Calculated properties

With DFT-r2SCAN, we obtain for RbNd2CuS4 [Cmcm] a 1D u_rms(Rb) at 0 K of 0.051 Å, a 1D u_rms(Nd) at 0 K of 0.036 Å, a 1D u_rms(Cu) at 0 K of 0.053 Å and a 1D u_rms(S) at 0 K of 0.053 Å.

Calculations on MgInCr4Se8 [F-43m] with DFT-r2SCAN yield a 1D u_rms(Mg) at 0 K of 0.058 Å, a 1D u_rms(In) at 0 K of 0.040 Å, a 1D u_rms(Cr) at 0 K of 0.044 Å and a 1D u_rms(Se) at 0 K of 0.042 Å.

Calculations on La3BeCrS7 [P6_3] with DFT-r2SCAN yield a 1D u_rms(La) at 0 K of 0.038 Å, a 1D u_rms(Be) at 0 K of 0.070 Å, a 1D u_rms(Cr) at 0 K of 0.042 Å and a 1D u_rms(S) at 0 K of 0.052 Å.

Calculations on DyCo2Si2 [I4/mmm] with DFT-r2SCAN yield a 1D u_rms(Dy) at 0 K of 0.031 Å, a 1D u_rms(Co) at 0 K of 0.037 Å and a 1D u_rms(Si) at 0 K of 0.044 Å.

With r²SCAN+rVV10, we obtain for K4CdAs2 [R-3m] a 1D u_rms(K) at 0 K of 0.071 Å, a 1D u_rms(Cd) at 0 K of 0.049 Å and a 1D u_rms(As) at 0 K of 0.053 Å.

Calculations on eringaite (Ca3Sc2Si3O12) with DFT-r2SCAN yield a 1D u_rms(Ca) at 0 K of 0.046 Å, a 1D u_rms(Sc) at 0 K of 0.039 Å, a 1D u_rms(Si) at 0 K of 0.039 Å and a 1D u_rms(O) at 0 K of 0.053 Å.

With r²SCAN+rVV10, we obtain for Sr5As2P6 [C2/m] a 1D u_rms(Sr) at 0 K of 0.044 Å, a 1D u_rms(As) at 0 K of 0.044 Å and a 1D u_rms(P) at 0 K of 0.050 Å.

With r²SCAN+U, we obtain for CaMnSi2O6 [C2/c] a 1D u_rms(Ca) at 0 K of 0.050 Å, a 1D u_rms(Mn) at 0 K of 0.043 Å, a 1D u_rms(Si) at 0 K of 0.041 Å and a 1D u_rms(O) at 0 K of 0.056 Å.

With DFT-r2SCAN, we obtain for Li2CdZrF8 [I-4] a 1D u_rms(Li) at 0 K of 0.084 Å, a 1D u_rms(Cd) at 0 K of 0.038 Å, a 1D u_rms(Zr) at 0 K of 0.035 Å and a 1D u_rms(F) at 0 K of 0.063 Å.

With DFT-r2SCAN, we obtain for Ba2HfO4 [I4/mmm] a 1D u_rms(Ba) at 0 K of 0.037 Å, a 1D u_rms(Hf) at 0 K of 0.027 Å and a 1D u_rms(O) at 0 K of 0.064 Å.

Calculations on RuO2 [P4_2/mnm] with DFT-r2SCAN yield a 1D u_rms(Ru) at 0 K of 0.029 Å and a 1D u_rms(O) at 0 K of 0.050 Å.

Calculations on Ba4OBr6 [P6_3mc] with r²SCAN+rVV10 yield a 1D u_rms(Ba) at 0 K of 0.042 Å, a 1D u_rms(O) at 0 K of 0.063 Å and a 1D u_rms(Br) at 0 K of 0.053 Å.

With r²SCAN+U, we obtain for TbMnO3 [Pnma] a 1D u_rms(Tb) at 0 K of 0.031 Å, a 1D u_rms(Mn) at 0 K of 0.037 Å and a 1D u_rms(O) at 0 K of 0.054 Å.

Calculations on Cr3Rh [Pm-3n] with DFT-r2SCAN yield a 1D u_rms(Cr) at 0 K of 0.042 Å and a 1D u_rms(Rh) at 0 K of 0.035 Å.

With DFT-r2SCAN, we obtain for Ti5S8 [C2/m] a 1D u_rms(Ti) at 0 K of 0.046 Å and a 1D u_rms(S) at 0 K of 0.048 Å.

Calculations on Mg2PdO4 [Cmmm] with DFT-r2SCAN yield a 1D u_rms(Mg) at 0 K of 0.050 Å, a 1D u_rms(Pd) at 0 K of 0.029 Å and a 1D u_rms(O) at 0 K of 0.051 Å.